Within SevenNet-0 (machine-learned potential), a neutral Ni-on-Rh antisite (site 1 of 3) in Nb2Rh3Ni3 (Pmmm) (32-atom cell, from the pure elements) is found to have a formation enthalpy of 0.42 eV.
Neutral Ni on the Co site (11-fold site) in Fe2Co2PtNi intermetallic (P3m1, No. 156) (36 atoms per supercell) was studied in HSE06, where its near-Fermi-level density of states (DOS, window half-width ≈ 0.4 eV) equals 0.343 states/eV per atom, its spin polarisation near the Fermi level equals -33.61 %, its net magnetic moment of the simulation cell (spin only) equals 67.23 Bohr magnetons and its maximum local spin moment equals 3.452 Bohr magnetons.
Within r2SCAN, Sr2Pb2Sb2O (I4mm, No. 107) (remark: doubtful: the cell and its end members may not have kept one structure) is found to have a ΔH_mix relative to Sr4Sb2O (I4mm) and Pb4Sb2O (I4mm) of -41.44 meV atom⁻¹.
the Ti4BiN2S(11-20) surface (P-6m2, No. 187) (8.0 Å thick film) was studied in r2SCAN, where its calculated bandgap equals 0.00 eV.
Within MEAM (force field), Fe10CoNi intermetallic (P-1, No. 2) is found to have an isotropic shear modulus μ (Hill approximation) of 76.03 GPa, a Hill Young's modulus EH of 200.0 GPa, a highest phonon frequency at q = 0 for the cell used in the calculation of 287.1 cm⁻¹, a ΔH_mix relative to Fe5Co (C2/m) and Fe5Ni (C2/m) of 0.184 meV atom⁻¹, a Voigt-Reuss-Hill Poisson ratio ν_VRH of 0.315 and a polycrystalline longitudinal sound velocity of 5.932 km s⁻¹.
A (010) slab of BaPd5Ga2 intermetallic (Immm, No. 71) (10.6 Å thick film) was studied in PET-OMat-S (machine-learned potential), where its surface energy σ equals 1.04 J/m2.
Pd substituting for Ni in Sr2PtNiO6 (R-3) (1 in 4) was studied in WC, where its energy of substitution equals 0.83 eV.
A (001) slab of zirconium niobium carbide Zr4NbC4 (I4/m, No. 87) (7.0 Å thick film) was studied in r2SCAN+SOC (remark: doubtful: it includes the strain energy of another functional's geometry), where its surface energy σ equals 1.73 J/m2.